DFT results

| Crystal | Case | Functional | Remark | Result |
|---|---|---|---|---|
| amorphous oxide of Ga and Zn in the atomic ratio 5:1 | O atom (bonded to 3 Ga; 3.46 Å from the defect) at interstitial H (charge +1; as a hydroxyl; nearest metals Ga at 2.4 Å, Ga at 2.5 Å, Ga at 2.5 Å, Zn at 3.0 Å and Ga at 3.1 Å) | r²SCAN | such values missed their lab check; a learned potential made the glass | C_Q (e²qQ/h) of ¹⁷O 6.37 MHz; quadrupolar asymmetry parameter ηQ 0.34 |
| amorphous mixed oxide of indium, gallium and zinc in the atomic proportions 2:1:3 | O atom (bonded to 1 Ga and 2 Zn at 1.86 to 1.92 Å), pristine, quenched model 3 | HSE06 on r2SCAN geometries | such values missed their lab check; a learned potential made the glass | C_Q (e²qQ/h) of ¹⁷O 4.44 MHz |
| amorphous oxide of In and Ga in the atomic ratio 1:5 | O atom (bonded to 1 In and 2 Ga; 3.86 Å from the defect) at an O vacancy holding two H (charge 0; as two H on metals; the missing O was bonded to 1 In and 2 Ga; nearest metals Ga at 2.0 Å, In at 2.0 Å, Ga at 2.4 Å, Ga at 3.0 Å and Ga at 3.2 Å) | r²SCAN | such values missed their lab check; a learned potential made the glass | C_Q (e²qQ/h) of ¹⁷O 5.55 MHz; quadrupolar asymmetry parameter ηQ 0.23 |
| amorphous mixed oxide of indium, gallium and zinc in the atomic proportions 1:1:2 | O atom (bonded to 4 Zn; 3.55 Å from the defect) at interstitial H (charge -1; as a hydroxyl; nearest metals Zn at 2.5 Å, Ga at 2.5 Å, Zn at 2.6 Å, Ga at 2.7 Å and Zn at 2.8 Å) | r²SCAN | such values missed their lab check; a learned potential made the glass; metals trap two of the electrons, and in HSE06 such forms are almost never as stable as charge +1; includes a lasting rearrangement of the glass | C_Q (e²qQ/h) of ¹⁷O 2.29 MHz; quadrupolar asymmetry parameter ηQ 0.33 |
| amorphous oxide of In and Ga in the atomic ratio 1:2 | O atom (bonded to 2 In and 2 Ga; 3.52 Å from the defect) at an O vacancy holding one H (charge -1; as H on metal; the missing O was bonded to 1 In and 2 Ga; nearest metals Ga at 1.7 Å, Ga at 1.9 Å, In at 2.2 Å, In at 3.2 Å and Ga at 3.5 Å) | LAK on r2SCAN geometries | such values missed their lab check; a learned potential made the glass; the structure isn't a minimum in HSE06; metals trap two of the electrons, and in HSE06 such forms are almost never as stable as charge +1; the sign means little, as η is near 1 | C_Q (e²qQ/h) of ¹⁷O -2.89 MHz |
| amorphous In-Ga-Zn oxide (In:Ga:Zn = 3:2:1) | O atom (bonded to 2 In and 1 Ga; 2.75 Å from the defect) at interstitial H (charge -1; as a hydroxyl; nearest metals In at 2.6 Å, Zn at 2.6 Å, In at 2.7 Å, Ga at 2.8 Å and Ga at 3.0 Å) | HSE06 on r2SCAN geometries | such values missed their lab check; a learned potential made the glass; it may ionize in a larger cell; metals trap two of the electrons, and in HSE06 such forms are almost never as stable as charge +1 | C_Q (e²qQ/h) of ¹⁷O 6.17 MHz |
| amorphous mixed oxide of indium, gallium and zinc in the atomic proportions 2:3:1 | O atom (bonded to 1 In, 2 Ga and 1 Zn; 3.35 Å from the defect) at interstitial H (charge +1; as a hydroxyl; nearest metals Ga at 2.4 Å, Ga at 2.5 Å, In at 2.7 Å, Ga at 2.9 Å and Ga at 3.0 Å) | r²SCAN | such values missed their lab check; a learned potential made the glass | C_Q (e²qQ/h) of ¹⁷O 2.17 MHz; quadrupolar asymmetry parameter ηQ 0.80 |
| amorphous mixed oxide of indium, gallium and zinc in the atomic proportions 4:2:3 | O atom (bonded to 1 In and 2 Zn; to 2 In and 2 Zn without the defect; 2.71 Å from the defect) at an O vacancy with one H 3.5 Å away (charge -1; as H on metal; the missing O was bonded to 3 In and 1 Zn; the metals nearest to the vacant site are In at 1.9 Å, In at 2.2 Å, In at 2.2 Å, In at 2.4 Å and Zn at 2.9 Å) | LAK on r2SCAN geometries | such values missed their lab check; a learned potential made the glass; it may ionize in a larger cell; metals trap two of the electrons, and in HSE06 such forms are almost never as stable as charge +1 | C_Q (e²qQ/h) of ¹⁷O 3.59 MHz |